When tetragonal La5Rh2Sb [I4/mcm] is calculated with r2SCAN, the formation energy is -0.8 eV/atom.
When tetragonal Cs2KTaTe4 [I-42m] is calculated with r2SCAN+rVV10, the field gradient Vzz (Cs) is -9.98 ×10²¹ V/m², the field gradient's asymmetry (Cs) is 0.49, the quadrupole coupling size (Cs) is 0.828 MHz, the highest NQR line (Cs) is 0.173 MHz, the field gradient Vzz (K) is -2.34 ×10²¹ V/m² and the field gradient's asymmetry (K) is 0.00.